Compound & Space group & Theory & Remark & Result \\
\hline
Al5InN6 & P2/m & PBEsol & - & hole mass (harmonic mean over directions) 0.912 m_e \\
Hf5W2 & R-3m & PBEsol & without LO-TO splitting & highest zone-center phonon 156 cm-1 \\
AgInSnTe4 & I-4 & GW (G0W0@r2SCAN) & - & theoretical smallest direct gap 1.466 eV \\
Cs3FeSe4 & I4/mmm & PBEsol & not the ground state & formation energy -0.62 eV/atom \\
Mg2Cd3S2Te3 & R3m & HSE06 & - & theoretical smallest direct gap 1.325 eV \\
Y3Sc3AsTe5 & Cm & r2SCAN & - & theoretical band gap 0.00 eV \\
Y4Ni3Pt & P4/mmm & r2SCAN & - & formation energy -0.59 eV/atom \\
LaRuSn & P4/nmm & HSE06 & - & density of states within about 0.2 eV of the Fermi level 0.816 states/eV per atom; shear modulus (Hill average) 34.00 GPa; Young's modulus (Hill average) 88.16 GPa; elastic constant C11 148.8 GPa; elastic constant C12 66.49 GPa; elastic constant C13 35.14 GPa \\